Calculated properties

Nb2Mo2Cr6CoNi [P2/m, monoclinic] / DFT-HSE06 / DOS within ~0.4 eV of E_F 0.721 states/eV per atom
Mn3Hg3S4Te2 [P3m1, trigonal] / DFT-r2SCAN / DOS within ~0.4 eV of E_F 0.053 states/eV per atom / spin polarization ratio near the Fermi energy 17.36 % / maximum local spin moment 4.472 μ_B
SnMo3S2Se6 [P3m1, trigonal] / vdW-DF-cx / DOS within ~0.4 eV of E_F 0.193 states/eV per atom
TiAu4 [Pnma, orthorhombic], +0.75% equibiaxial strain in (001) / DFT-PBEsol / DOS within ~0.4 eV of E_F 0.440 states/eV per atom / E_strain 1.590 meV atom⁻¹ / half-trace of the in-plane stress tensor (compression negative) 2.049 GPa